We ran r²SCAN on a substitutional F impurity at the N site in delta′-niobium nitride (25% F) and found that its N(E) within ~0.4 eV of E_F is 0.518 states/eV per atom.

We ran HISS on Ag6InSb in P4/mmm and found that its N(E) within ~0.4 eV of E_F is 0.220 states/eV per atom.

We ran r²SCAN+rVV10 on Sr₃CaFe₄O₁₂ in Amm2 and found that its N(E) within ~0.4 eV of E_F is 0.158 states/eV per atom, its near-E_F spin polarization is 3.46 % and its maximum site-projected spin moment is 3.258 Bohr magnetons.

When Fe₂Co₃Cu₃ in P4̄m2 is calculated with WC, the N(E) within ~0.4 eV of E_F is 0.752 states/eV per atom, the near-E_F spin polarization is -54.40 % and the maximum site-projected spin moment is 2.677 Bohr magnetons.

We ran HSE12s on Ni₈SnAs₂ in P1̄ and found that its N(E) within ~0.4 eV of E_F is 0.364 states/eV per atom.

We ran HSE06 on LaSc₂Rh₉ in C2/m and found that its N(E) within ~0.4 eV of E_F is 0.652 states/eV per atom.

We ran r²SCAN-L on Rb2MoBr5I in I4mm and found that its N(E) within ~0.4 eV of E_F is 0.370 states/eV per atom, its near-E_F spin polarization is 96.47 % and its maximum site-projected spin moment is 1.747 Bohr magnetons.

When a substitutional Ti impurity at the Mo site in V₃W₃Mo in P1̄ (1 in 4) is calculated with HISS, the N(E) within ~0.4 eV of E_F is 0.638 states/eV per atom.

We ran vdW-DF-cx on TaS2 in Cm and found that its N(E) within ~0.4 eV of E_F is 0.523 states/eV per atom.

When neutral N in an interstitial position in Mo₄Pt₃Ag in Cmm2 (32-atom cell) is calculated with PBEsol, the N(E) within ~0.4 eV of E_F is 0.647 states/eV per atom.

We ran HSE06 on a substitutional Ca impurity at the Mg site (next to 2 Cu, 2 La and 8 Mg) in Mg₄LaCu in P6̄2m (1 in 24) and found that its N(E) within ~0.4 eV of E_F is 0.497 states/eV per atom.

We ran r²SCAN+D3(BJ) on HfZr₂TiTe₈ in P2/m and found that its N(E) within ~0.4 eV of E_F is 0.325 states/eV per atom.